| formula | space group | theory | calculated band gap [eV] |
|---|---|---|---|
| ordered AgHg0.125Cd1.875AlS4 | I-4 | r2SCANh | 2.4 |